Calculated properties

PBEsol ΔSCF on r²SCAN+rVV10 geometries run on bare non-crystalline InGaZnO4, Cl atom (in Cl5Si2; bonded to Si; one of 4 alike) of reacted Si2Cl6 (split into Cl5Si2 (on O and Zn) and Cl (on Ga)), coverage = 0.86/nm2 (remark: its lab check passed, but had no case like this; one small patch, and a learned potential made the glass; other products may be lower) finished: Cl 2p3/2 binding energy (referenced to the vacuum level of the adsorbate-free surface, calibrated to one measured line) = 205.55 eV
PBEsol ΔSCF on r²SCAN+rVV10 geometries run on hydroxylated α-cristobalite SiO2(101) (single silanols, 4.9 OH/nm²), Al atom (bonded to 3 C, and to O of the surface) of intact adsorbed AlMe3, coverage = 0.61/nm2 (remark: its lab check passed, but had no case like this; its calibration, in a metal, may not carry over) finished: Al 2p3/2 binding energy (referenced to the vacuum level of the adsorbate-free surface, calibrated to one measured line) = 77.95 eV